PBEsol predicts that CoRh2Mo3 (P-6m2) (at 8 gigapascals) has a lowest optical-branch frequency at the BZ center (negative for an imaginary mode) of 77.51 cm-1.

r2SCAN predicts that Zn3Cd2MgSe6 (P3m1) has a lowest optical-branch frequency at the BZ center (negative for an imaginary mode) of 24.06 cm-1, a ⟨ε∞⟩ of 6.081 and a n_avg (long-wavelength limit, mean over directions) of 2.466.

r2SCAN gives AsNO (P3_2) a lowest optical-branch frequency at the BZ center (negative for an imaginary mode) of 139.8 cm-1, a ⟨ε∞⟩ of 4.134, a n_avg (long-wavelength limit, mean over directions) of 2.033 and a refractive index difference ne − no of 0.062.

In the lab, unstrained In0.5Ga0.5As (alloy, F-43m) shows a thermal conductivity of 0.05 W/(cm K) (polycrystal, lattice part, minimum of the alloy series). PET-OMat-S+D3(BJ) (machine-learned potential) predicts that CuAu-type In0.5Ga0.5As (+3% strain applied along the [001] axis) has a lowest optical-branch frequency at the BZ center (negative for an imaginary mode) of 50.36 cm-1, an average lattice thermal conductivity at room temperature of 16.50 W m⁻¹ K⁻¹, an in-plane (⊥ c) lattice thermal conductivity at room temperature of 16.58 W m⁻¹ K⁻¹, a κL,c(300 K) of 16.32 W m⁻¹ K⁻¹ and a κl,avg (300 K, no isotope scattering) of 16.57 W m⁻¹ K⁻¹.

SevenNet-0 (machine-learned potential) gives Cd4HgSe2Te3 (R3m) a lowest optical-branch frequency at the BZ center (negative for an imaginary mode) of 18.11 cm-1.

PBEsol gives CaO (P42/mnm) a lowest optical-branch frequency at the BZ center (negative for an imaginary mode) of 71.72 cm-1.

HSE06 predicts that V6NiPt (Pm-3) (on the lattice of Ta6NiPt) has a lowest optical-branch frequency at the BZ center (negative for an imaginary mode) of -97.09 cm-1.

PBEsol gives Al4InP3As2 (R3m) (at 4.5 gigapascals) a lowest optical-branch frequency at the BZ center (negative for an imaginary mode) of 42.21 cm-1, a ⟨ε∞⟩ of 9.080, a n_avg (long-wavelength limit, mean over directions) of 3.013 and a refractive index difference ne − no of 0.024.

r2SCAN+D3(BJ) gives Al2S3 (C2/m) (-3% (001) biaxial strain, out-of-plane dimension fixed) a lowest optical-branch frequency at the BZ center (negative for an imaginary mode) of 59.95 cm-1.

PBEsol predicts that ordered Ga0.5Al0.5Sb (Pmm2) has a lowest optical-branch frequency at the BZ center (negative for an imaginary mode) of 43.85 cm-1.

PBEsol predicts that Cs2RbTeF (P4/mmm) has a lowest optical-branch frequency at the BZ center (negative for an imaginary mode) of 29.96 cm-1.

r2SCAN predicts that Ru2MoTi3 (P4/mmm) (keeping the Zr3MoRu2 lattice) has a lowest optical-branch frequency at the BZ center (negative for an imaginary mode) of 79.11 cm-1.

PBEsol gives VTi2Si2 (P4/mbm) (+0.5% strain applied along the [110] axis) a lowest optical-branch frequency at the BZ center (negative for an imaginary mode) of 140.1 cm-1.

MACE-MPA-0 (machine-learned potential) gives InCuNi2 (P4/mmm) a lowest optical-branch frequency at the BZ center (negative for an imaginary mode) of 110.2 cm-1.

HSE06+D3(BJ) gives tetradymite-type Bi2Te2Se (R-3m) a lowest optical-branch frequency at the BZ center (negative for an imaginary mode) of 42.18 cm-1.

PET-MAD-S 1.6 (machine-learned potential) gives InScAg2Br6 (R3) a lowest optical-branch frequency at the BZ center (negative for an imaginary mode) of 33.04 cm-1.